According to MACE-MPA-0 (machine-learned potential), Ni substituting for Al (site 2 of 3) in SrGa2Al6 (space group P4/mmm) (1 in 24) has a substitutional energy of -0.7 eV.